Calculated properties

compound  space group  functional  result
Cm5Ru2O12  C2/m  DFT-r2SCAN  field gradient Vzz (Ru) -2.50 ×10²¹ V/m²; field gradient's asymmetry (Ru) 0.83; quadrupole coupling size (Ru) 27.8 MHz; highest NQR line (Ru) 7.57 MHz
monoclinic MgZn₃Ga  P2₁/m  DFT-r2SCAN  states at the Fermi level 0.21 per eV per atom
tetragonal Rh₂Ir₉Pt  P4/mmm  DFT-r2SCAN  states at the Fermi level per eV per atom of its element (Rh 4d) 0.95; states at the Fermi level per eV per atom of its element (Ir 5d) 1.07; states at the Fermi level per eV per atom of its element (Pt 5d) 0.73
monoclinic CdC₄O₄·2H₂O  P2₁/c  r²SCAN+rVV10  electrons per atom (filled shells, O 2p) 4.9; band centre from the valence band top (filled shells, O 2p) -4.78 eV
trigonal FeRh₂O₆  P3̄1m  r²SCAN+U  electrons per atom (filled shells, Fe 3d) 5.6; band centre from the Fermi level (filled shells, Fe 3d) -6.66 eV; electrons per atom (filled shells, Rh 4d) 6.9; band centre from the Fermi level (filled shells, Rh 4d) -3.81 eV; electrons per atom (filled shells, O 2p) 4.8; band centre from the Fermi level (filled shells, O 2p) -3.96 eV
Y6PdAs2Se3  C2/m  DFT-r2SCAN  interband ε2 (0.5 eV) 51; interband ε2 (0.75 eV) 29; interband ε2 (1 eV) 22; interband ε2 (1.25 eV) 11; interband ε2 (1.5 eV) 6.9; interband ε2 (2 eV) 4.0
rhombohedral Sc₄NiRu₂  R3̄m  DFT-r2SCAN  nearest neighbours (Sc–Ru) 2.70 Å; nearest neighbours (Sc–Ni) 2.76 Å
LaAu6Si2  P4/mmm  DFT-r2SCAN  nearest neighbours (Si–Si) 2.42 Å; nearest neighbours (Au–Si) 2.51 Å; nearest neighbours (Au–Au) 2.92 Å; nearest neighbours (La–Au) 3.25 Å
monoclinic NaInSn₂F₈  P2/m  r²SCAN+rVV10 shifted to the HSE06 gap  refractive index at 589 nm (at 3° from a) 1.70; refractive index at 589 nm (along b) 1.75; refractive index at 589 nm (nearly perpendicular to the ab plane) 1.78
monoclinic RbMgUTe₃  P2₁/m  r²SCAN+rVV10  nearest neighbours (Mg–Te) 2.74 Å; nearest neighbours (U–Te) 3.13 Å; nearest neighbours (Rb–Te) 3.65 Å
tetragonal Hf₄CoSi  P4/mcc  DFT-r2SCAN  nearest neighbours (Co–Co) 2.64 Å; nearest neighbours (Si–Si) 2.64 Å; nearest neighbours (Hf–Co) 2.68 Å
orthorhombic SrLaCoO₄  Cmcm  r²SCAN+U  mean Bader charge (Sr) 1.58 e; mean Bader charge (Co) 1.50 e; mean Bader charge (O) -1.30 e
rhombohedral Ca₂EuIrO₆  R3̄  DFT-r2SCAN  magnetisation 0.35 T; spin polarisation at Fermi level 100 %
orthorhombic Nb₁₂IrAu₃  Pmmm  DFT-r2SCAN  states at the Fermi level 1.24 per eV per atom
orthorhombic FrLi₂As  Pmmn  r²SCAN+rVV10 shifted to the HSE06 gap  refractive index at 589 nm (along a) 2.76; refractive index at 589 nm (along b) 2.86; refractive index at 589 nm (along c) 3.13
monoclinic Zn₂CrSbO₆  P2₁/m  r²SCAN+U  effective density of valence states at 300 K 1.6e+20 per cm³; distance to the next valence band of its spin 0.00 eV; distance to the valence top of the other spin 0.93 eV